When Pb6CdTe7 in R-3 is calculated with HSE06, the calculated minimum direct energy gap is 1.47 eV.
We ran r2SCAN+rVV10 on monoclinic Cu2HgSnTe3S in Cm and found that its volume is 27 Å³/atom.
When ZrSnS in P4/nmm, tetragonal is calculated with Meep, on r2SCAN+rVV10, the image contrast of the mask's dense lines is 92.2 % and the reticle-induced offset in best focus between two pitches is 9.2 nm.
When PbSnIr<sub>2</sub>O<sub>6</sub> in P6<sub>3</sub>/m, hexagonal (temperature: 300) is calculated with Boltzmann equation in the hybrid HSE06, the HSE06-BTE ⟨κ<sub>l</sub>⟩ at 300 K is 11.02 W/mK, the κ<sub>L</sub> along the lowest-κ<sub>L</sub> direction (HSE06, 300 K) is 2.61 W/mK, the HSE06 anisotropy ratio (max/min) of the lattice thermal conductivity at 300 K is 5.8, the average frequency-normalised phonon broadening at 300 K at the HSE06 level is 0.9 % and the coherence fraction κ<sub>C</sub>/κ<sub>L</sub> at 300 K (HSE06, BTE) is 3.31 %.
We ran r2SCAN+rVV10 on TaPd<sub>2</sub> in Immm, orthorhombic and found that its plasma frequency ω<sub>p</sub> along a is 6.56 eV, its unscreened plasma frequency along b is 3.84 eV, its plasma frequency along the c axis is 6.13 eV and its largest principal plasma frequency is 6.56 eV.
We ran r2SCAN on orthorhombic copper cadmium germanium sulfide and found that its formation energy is -0.5 eV/atom.
We ran HSE06 on hexagonal NbTaHg2H2S4 in P-6m2 and found that its calculated minimum direct energy gap is 0.55 eV.
When RuOsSi<sub>3</sub> in Pbcn, orthorhombic is calculated with HSE06, the calculated minimum direct energy gap is 1.17 eV.
When LiInGaGeAs in R3m, rhombohedral is calculated with r2SCAN+rVV10 with the gap of HSE06, with independent particles, the Im(ñ) of the film at 365 nm is 2.24 and the film refractive index at 365 nm is 3.91.
We ran r2SCAN on YAlSe<sub>2</sub>Cl<sub>2</sub> in P2/c, monoclinic and found that its bulk modulus B is 12 GPa.
We ran r2SCAN on CaHfV<sub>2</sub>O<sub>8</sub> in I-4, tetragonal and found that its volume is 11 Å³/atom.
When Ag<sub>2</sub>ZnGeTe<sub>4</sub> in Pc, monoclinic (temperature: 900, bands: hse06, carriers: holes, doping: 19) is calculated with strained cells' levels (r2SCAN, without spin-orbit coupling), the deformation potential constant for holes is 2.9 eV.
When ZnScGaS<sub>4</sub> in I-4, tetragonal is calculated with r2SCAN, the formation energy is -1.2 eV/atom.
We ran r2SCAN+rVV10 on Rb<sub>4</sub>Pd in Pmmn, orthorhombic and found that its formation energy is 0.1 eV/atom.
We ran r2SCAN on MgMnPd in P4/nmm, tetragonal and found that its min(E<sub>non</sub>-FM) − E<sub>FM</sub> is -197 meV per magnetic atom.
When Ti2NbAg4Au2In in P4/mmm is calculated with r2SCAN, the α²F-weighted log-average phonon energy from r2SCAN is 10.7 meV, the clean-limit London penetration depth is 57 nm, the r2SCAN superconducting coherence length in the clean limit is 80 nm, the relative width of the superconducting gap distribution on the Fermi surface (r2SCAN functional) is 111 % and the r2SCAN product λ⟨ω²⟩ of EPC constant and mean square phonon frequency is 237 meV².
We ran HSE06 on silver zinc iodide in I-4, tetragonal and found that its calculated minimum direct energy gap is 3.16 eV.
When Li<sub>3</sub>Au<sub>5</sub>S<sub>4</sub> in R-3m, rhombohedral is calculated with HSEsol, the magnetization M is 0.0 Bohr magnetons per atom.
We ran HSE06 on orthorhombic perovskite strontium hafnium oxide in Pnma, orthorhombic and found that its HSE06 Raman efficiency of the most intense line above 50 cm⁻¹ is 15.8 10⁻⁹ per cm and steradian, its HSE06 differential Raman cross section per unit volume summed over all non-LO lines above 50 cm⁻¹ is 98.0 10⁻⁹ per cm and steradian, its area of the dominant Raman line normalised to that of the whole spectrum, from the HSE06 hybrid functional is 16 % and its frequency of the highest optical mode at Γ calculated with the HSE06 hybrid functional, neglecting LO–TO splitting is 817 cm^-1.
We ran Boltzmann equation in r2SCAN+rVV10 on ZnIn<sub>2</sub>GeN<sub>4</sub> in Pc, monoclinic (temperature: 300, grain: 20) and found that its directionally averaged lattice thermal conductivity κ<sub>L</sub> at 300 K from the r2SCAN phonon BTE is 36.50 W/mK, its lowest directional κ<sub>L</sub> at 300 K (r2SCAN, phonon BTE) is 32.05 W/mK, its max/min LTC anisotropy at 300 K (DFT-r2SCAN + BTE) is 1.28, its average phonon linewidth-to-frequency ratio at 300 K from the Boltzmann transport equation with r2SCAN is 0.40 %, its Wigner coherence term as a fraction of the total lattice thermal conductivity at 300 K (r2SCAN, Boltzmann transport) is 0.31 % and its average κ<sub>lat</sub> (r2SCAN+vdW, 300 K, grain size 20 nm) is 5.1 W/mK.
When a (30-1)-oriented surface of In<sub>2</sub>Ga<sub>2</sub>AsP<sub>3</sub> in C2, monoclinic is calculated with r2SCAN, the surface energy γ is 0.7 J m-2.
We ran r2SCAN on ScMnPt<sub>2</sub> in P4/mmm, tetragonal and found that its crystallographic density D<sub>x</sub> is 12.77 g/cc, its energy relative to competing phases is -8 meV per atom, its energy of cohesion is 5.70 eV/atom and its total density of states (TDOS) at E<sub>F</sub> is 0.30 per eV per atom.
When SO2 in Aea2 is calculated with r2SCAN+rVV10, the formation energy is -1.1 eV/atom.
When molybdenum(II) oxide in P4<sub>2</sub>/mmc, tetragonal is calculated with r2SCAN+U, the crystallographic density D<sub>x</sub> is 6.50 g/cc.